| compound | space group | method | energy of formation [eV/atom] |
|---|---|---|---|
| La2Mg2Ru | I4/mmm | DFT-r2SCAN | -0.14 |
| SrSiP2 | I-42d | DFT-r2SCAN | -0.83 |
| RbLaHgCl6 | P-31c | r2SCAN+rVV10 | -1.99 |
| Cu9Al2Ge | P4/mmm | DFT-r2SCAN | -0.12 |